DFT results

compound & space group & theory & calculated energy band gap [eV] \\
\hline
HfSi5C6 & Pm, no. 6 & GFN1-xTB (tight binding) & 1.34 \\
BaCaHfZrO6 & Pmmm, no. 47 & optB88-vdW & 3.35 \\